Q: What does r²SCAN give for orthorhombic Ti2Mo in Pnma?
A: The field gradient Vzz (Mo) is 7.01 ×10²¹ V/m², the field gradient's asymmetry (Mo) is 0.15, the quadrupole coupling size (Mo) is 3.73 MHz and the highest NQR line (Mo) is 1.11 MHz.